Simulation summary

When hafnium titanate [P21/c] (temperature: 300) is calculated with Boltzmann equation in r2SCAN, the isotropic average of the lattice thermal conductivity at 300 K at the r2SCAN level is 4.67 W/(m K), the smallest principal value of the lattice thermal conductivity tensor at 300 K from the Boltzmann transport equation with r²SCAN is 3.77 W/(m K), the r2SCAN Boltzmann-transport lattice thermal conductivity anisotropy (highest/lowest direction) at 300 K is 1.40, the mode-averaged phonon linewidth normalized by frequency at 300 K with the r2SCAN meta-GGA is 2.0 % and the relative coherence contribution to the lattice thermal conductivity at 300 K (BTE, r2SCAN) is 12 %.
We ran Boltzmann equation in r2SCAN on In3GaN4 [I-42m] (temperature: 300) and found that its isotropic average of the lattice thermal conductivity at 300 K at the r2SCAN level is 61.6 W/(m K), its smallest principal value of the lattice thermal conductivity tensor at 300 K from the Boltzmann transport equation with r²SCAN is 58.54 W/(m K), its r2SCAN Boltzmann-transport lattice thermal conductivity anisotropy (highest/lowest direction) at 300 K is 1.08, its mean phonon Γ/ω at 300 K (r2SCAN BTE) is 0.3 % and its relative coherence contribution to the lattice thermal conductivity at 300 K (BTE, r2SCAN) is 0.0 %.
We ran Boltzmann equation in r2SCAN on SrBiO2Br [Cmcm] (temperature: 300) and found that its isotropic average of the lattice thermal conductivity at 300 K at the r2SCAN level is 3.35 W/(m K), its smallest principal value of the lattice thermal conductivity tensor at 300 K from the Boltzmann transport equation with r²SCAN is 1.01 W/(m K), its r2SCAN Boltzmann-transport lattice thermal conductivity anisotropy (highest/lowest direction) at 300 K is 5.52, its mean phonon Γ/ω at 300 K (r2SCAN BTE) is 2.3 % and its relative coherence contribution to the lattice thermal conductivity at 300 K (BTE, r2SCAN) is 4 %.
We ran Boltzmann equation in r2SCAN on Cu2ZnSiS4 [Pmn21] (temperature: 300) and found that its isotropic average of the lattice thermal conductivity at 300 K at the r2SCAN level is 7.8 W/(m K), its smallest principal value of the lattice thermal conductivity tensor at 300 K from the Boltzmann transport equation with r²SCAN is 6.52 W/(m K), its r2SCAN Boltzmann-transport lattice thermal conductivity anisotropy (highest/lowest direction) at 300 K is 1.33, its mean phonon Γ/ω at 300 K (r2SCAN BTE) is 2.3 % and its relative coherence contribution to the lattice thermal conductivity at 300 K (BTE, r2SCAN) is 2 %.